First-principles data

According to HSE06 hybrid DFT, a single K atom adsorbed on a suspended 2H-WS₂ monolayer (remark: such sites, shapes and spins missed their lab check) has a net spin moment (charge +1) of 0.0 μB, a distance from the K atom to its nearest neighbour, S (charge +1) of 3.25 Å, a height of the K atom above the sheet's outer atomic plane (charge +1) of 2.67 Å and a Bader charge of the K atom (charge +1) of 0.93 e.
According to HSE06 hybrid DFT, Ti adatom defect on a suspended 1T-PtSe₂ monolayer (remark: the same atoms are lower as another defect; such sites, shapes and spins missed their lab check) has a net spin moment (charge +2) of 0.0 μB, a distance from the Ti atom to its nearest neighbour, Se (charge +2) of 2.40 Å, a height of the Ti atom above the sheet's outer atomic plane (charge +2) of 0.04 Å, a Bader charge of the Ti atom (charge +2) of 1.67 e, a net spin moment (charge +1) of 1 μB and a distance from the Ti atom to its nearest neighbour, Se (charge +1) of 2.31 Å.
According to HSE06 hybrid DFT, defect complex of Si_Zn and H near the interface of amorphous Al₂O₃ on amorphous InGaZn₄O₇ (2.6 Å into the amorphous InGaZn4O7 from interface 1) (remark: one site in one model) has a net spin moment (charge state +3) of 0.00 μB.
According to HSE06 hybrid DFT, a Ga dangling bond (backed by three N) near the interface of SiO2 on the polar faces of GaN (0.7 Å into the GaN from interface 1, the Ga face, (0001), of GaN against SiO2) (remark: one site in one model) has a net spin moment (charge state +1) of 0.00 μB, a length of the Ga atom's shortest bond, to N (charge state +1) of 1.851 Å and an intrinsic atomic orbital (IAO) charge of the Ga atom (charge state +1) of 0.98 e.
According to HSE06 hybrid DFT, Ga substituting for S in free-standing monolayer GaS (remark: such sites, shapes and spins missed their lab check) has a net spin moment (charge +2) of 1 μB, a net spin moment (charge +1) of 2 μB, a net spin moment (charge 0) of 1 μB, a net spin moment (charge -1) of 0.0 μB and a net spin moment (charge -2) of 1 μB.
According to HSE06 hybrid DFT, Al in place of Ga with additional F near the interface of amorphous SiO₂ atop amorphous InGaZnO₄ in model 2 (6.4 Å into the amorphous InGaZnO4 from interface 1) (remark: one site in one model; the passivant doesn't stay bonded at the defect) has a net spin moment (charge state 0) of 1 μB and a largest Hirshfeld spin of one atom, on O (charge state 0) of 0.61 μB.
At the HSE06 hybrid DFT level, Ti adatom defect on a suspended 1T-PtS₂ monolayer (remark: the same atoms are lower as another defect; such sites, shapes and spins missed their lab check) shows a net spin moment (charge 0) of 0.0 μB, a distance from the Ti atom to its nearest neighbour, S (charge 0) of 2.15 Å, a Bader charge of the Ti atom (charge 0) of 1.71 e, a net spin moment (charge -1) of 1 μB, a distance from the Ti atom to its nearest neighbour, S (charge -1) of 2.20 Å and a Bader charge of the Ti atom (charge -1) of 1.60 e.
According to HSE06+D3(BJ), V_O near the a-SiO₂/1L-MoS₂ interface (2.7 Å into the amorphous SiO2 from interface 1, at a site bonded to 2 Si) (remark: one site in one model) has a net spin moment (charge state +1) of 1 μB, a shortest distance across the vacancy, Si-Si (charge state +1) of 4.87 Å and a largest Hirshfeld spin of one atom, on Si (charge state +1) of 0.74 μB.
At the HSE06 hybrid DFT level, Au-for-S substitution in a freestanding 1T-phase HfS₂ monolayer (remark: a carrier spreads over the cell; such sites, shapes and spins missed their lab check) shows a net spin moment (charge 0) of 1 μB, a distance from the Au atom to its nearest neighbour, Hf (charge 0) of 2.85 Å and a Bader charge of the Au atom (charge 0) of -0.58 e.
According to HSE06 hybrid DFT, Al on Ga's site with added H near the interface of amorphous Al2O3 on amorphous InGa3Zn2O8 (0.3 Å into the amorphous InGa3Zn2O8 from interface 1) (remark: one site in one model) has a net spin moment (charge state +1) of 0.00 μB.
According to HSE06 hybrid DFT, an O vacancy near the interface of amorphous Al2O3 on amorphous InGaZnO4 (0.7 Å into the amorphous InGaZnO4 from interface 2, at a site bonded to 1 Al + 1 Ga + 1 In) (remark: one site in one model) has a net spin moment (charge state 0) of 0.00 μB and a shortest distance across the vacancy, Al-Ga (charge state 0) of 2.63 Å.
According to HSE06 hybrid DFT, O-for-Se substitution in a freestanding 1T-phase HfSe₂ monolayer (remark: such sites, shapes and spins missed their lab check) has a net spin moment (charge 0) of 0.0 μB, a distance from the O atom to its nearest neighbour, Hf (charge 0) of 2.11 Å and a Bader charge of the O atom (charge 0) of -1.36 e.
According to HSE06 hybrid DFT, a vacant O site with 2 hydrogen atoms introduced, located close to where amorphous Al₂O₃ meets the (001) face of bixbyite In₂O₃ (0.0 Å into the bixbyite In2O3 from interface 1) (remark: one site in one model; the passivant doesn't stay bonded at the defect; its depth differs with its charge) has a net spin moment (charge state +4) of 0.00 μB.
At the HSE06 hybrid DFT level, a V_As centre in the near-interface region of Al₂O₃ on cation-terminated In₀.₅Ga₀.₅As(001) (4.8 Å into the In0.5Ga0.5As from interface 2, the lower cation-terminated (001) face of In0.5Ga0.5As against Al2O3, at a site bonded to 2 Ga + 2 In) (remark: one site in one model) shows a net spin moment (charge state +1) of 0.00 μB and a shortest distance across the vacancy, In-In (charge state +1) of 3.08 Å.
According to HSE06 hybrid DFT, a Ge dangling bond (backed by three Ge) with N in place of the Ge near the interface of Al2O3 on Ge(001) (0.5 Å into the Ge from interface 2, the lower (001) face of Ge against Al2O3) (remark: one site in one model) has a net spin moment (charge state -1) of 1 μB, a length of the N atom's shortest bond, to Ge (charge state -1) of 1.908 Å, an intrinsic atomic orbital (IAO) charge of the N atom (charge state -1) of -0.84 e and a largest Hirshfeld spin of one atom, on Ge (charge state -1) of 0.09 μB.
At the HSE06 hybrid DFT level, a Ga dangling bond (backed by three As) with added H near the interface of HfO2 on GaAs(110) (0.9 Å into the GaAs from interface 1, the upper (110) face of GaAs against HfO2) (remark: one site in one model) shows a net spin moment (charge state 0) of 0.00 μB.
At the RPBE-D3(0) on r2SCAN+rVV10 geometries level, one NO molecule on free-standing monolayer h-BN with a triangular nine-atom hole (six B and three N) whose 9 rim atoms each carry one H (in its physisorption well on the way in) shows a net spin moment of 1 μB.
At the HSE06 hybrid DFT level, a Si dangling bond (backed by two Si and one O) with added OH near the interface of HfO2/SiO2 on Si(001) (0.6 Å into the Si from interface 1, the upper (001) face of Si against SiO2) (remark: one site in one model) shows a net spin moment (charge state 0) of 0.00 μB.
According to HSE06 hybrid DFT, a Si vacancy near the interface of SiO2 on 4H-SiC(11-20) (6.8 Å into the 4H-SiC from interface 2, at a site bonded to 4 C) (remark: one site in one model; the defect moves or rebonds away from this site) has a net spin moment (charge state 0) of 2 μB, a shortest distance across the vacancy, C-C (charge state 0) of 1.56 Å and a largest Hirshfeld spin of one atom, on C (charge state 0) of 0.48 μB.
At the HSE06 hybrid DFT level, substitutional Cl on the S site of freestanding single-layer Janus WSSe (2H phase) (remark: such sites, shapes and spins missed their lab check) shows a net spin moment (charge +1) of 0.0 μB, a distance from the Cl atom to its nearest neighbour, W (charge +1) of 2.47 Å, a Bader charge of the Cl atom (charge +1) of -0.54 e, a net spin moment (charge 0) of 1 μB, a distance from the Cl atom to its nearest neighbour, W (charge 0) of 2.48 Å and a Bader charge of the Cl atom (charge 0) of -0.56 e.
According to HSE06 hybrid DFT, Ru on W's site in free-standing monolayer 2H-WSe2 (remark: such sites, shapes and spins missed their lab check) has a net spin moment (charge +2) of 0.0 μB, a distance from the Ru atom to its nearest neighbour, Se (charge +2) of 2.49 Å, a Bader charge of the Ru atom (charge +2) of 0.24 e, a net spin moment (charge +1) of 1 μB, a distance from the Ru atom to its nearest neighbour, Se (charge +1) of 2.44 Å and a Bader charge of the Ru atom (charge +1) of 0.27 e.
At the HSE06 hybrid DFT level, an O vacancy with added N near the interface of amorphous HfO2 on amorphous InGaZn4O7 (0.9 Å into the amorphous InGaZn4O7 from interface 2) (remark: one site in one model) shows a net spin moment (charge state -1) of 0.00 μB, a length of the N atom's shortest bond, to Zn (charge state -1) of 1.911 Å and an intrinsic atomic orbital (IAO) charge of the N atom (charge state -1) of -1.33 e.
At the HSE06 hybrid DFT level, an O vacancy near the interface of SiO₂ on Si₃N₄ (0.2 Å into the amorphous Si3N4 from interface 1, at a site bonded to 2 Si) (remark: one site in one model; the defect moves or rebonds away from this site) shows a net spin moment (charge state +2) of 0.00 μB and a shortest distance across the vacancy, Si-Si (charge state +2) of 5.16 Å.
At the HSE06 hybrid DFT level, N on S's site beside a vacancy of S across the layer in free-standing monolayer 2H-MoS₂ (remark: such sites, shapes and spins missed their lab check) shows a net spin moment (charge -1) of 2 μB, a distance from the N atom to its nearest neighbour, Mo (charge -1) of 1.93 Å and a Bader charge of the N atom (charge -1) of -1.32 e.